Crystal; Symmetry; System; Method; Calculated direct gap Eg,dir [eV]
C10H6Se2; P-1; -; rVV10; 2.176
AgCNS; C2/c; -; HSE06; 3.822
Hg3N4W; I-42m; ε_[001] = +2%, uniaxial; HSE06; 1.528
AlAu3O6; P-1; -; DD-PBE0; 2.248
AuInO2; P63/mmc; -; HSE06; 2.455
B6CaO12Pb2; R-3; -; vdW-DF-cx; 4.729
GaSCl; Amm2; -; rev-vdW-DF2; 2.591
AlInO3; R3c; -; GW (G₀W₀@HSE06); 4.813